{"formula": "LiHf2Rh4In", "sg": "No. 166", "xc": "r²SCAN", "density of states within about 0.4 eV of the Fermi level [states/eV per atom]": 0.245}
{"formula": "SrGa2Al2", "sg": "Imm2", "case": "neutral Ga interstitial, 25-atom cell", "xc": "PBE+D3(BJ)", "density of states within about 0.4 eV of the Fermi level [states/eV per atom]": 0.299}
{"formula": "Sr5Ca3", "sg": "I4/mmm", "xc": "PBE", "density of states within about 0.4 eV of the Fermi level [states/eV per atom]": 1.256, "shear modulus (Hill average) [GPa]": 6.47, "Young's modulus (Hill average) [GPa]": 16.71, "energy of mixing from Sr and Ca in the Fm-3m structure [meV/atom]": 18.03, "Poisson's ratio (Hill average)": 0.291, "longitudinal speed of sound in a polycrystal [km/s]": 3.075}
{"formula": "Nb2CN", "sg": "No. 187", "xc": "revTPSS", "density of states within about 0.4 eV of the Fermi level [states/eV per atom]": 0.493}